Simulation summary

formula	space group	system	functional	largest screened d-shell local moment in the paramagnetic phase [Bohr magnetons]	maximum instantaneous local moment of a d shell [Bohr magnetons]	mass enhancement factor
La3Fe2Ge4	C2/m, monoclinic	[100]–[010] shear strain: +3.6%	PBEsol+DMFT	0.703	1.909	1.496